r²SCAN with HSE06 band edges run on chromium diphosphide/zinc oxide (10-10) Schottky contact (remark: this method failed its lab check) finished: n-type Schottky barrier height = -0.03 eV, p-type Schottky barrier height = 2.53 eV
r²SCAN+rVV10 with HSE06 band edges run on tantalum dioxide (110)/manganese telluride (0001) (remark: this method failed a lab check: a barrier's change between two metals on one substrate) finished: n-type Schottky barrier height = 0.58 eV, p-type Schottky barrier height = 0.48 eV
r²SCAN with HSE06 band edges run on MoSi2 on Si(001) (remark: this method failed its lab check) finished: n-type Schottky barrier height = 0.63 eV, p-type Schottky barrier height = 0.49 eV; vs experimental value: MoSi2 on Si: Schottky barrier for electrons = 0.55 eV (n-type, doping below 1e17 cm-3), Schottky barrier for holes = 0.47 eV (p-type)
r²SCAN with HSE06 band edges run on Mg3La on Ga2AsP(001) (remark: this method failed its lab check) finished: n-type Schottky barrier height = 0.82 eV, p-type Schottky barrier height = 0.99 eV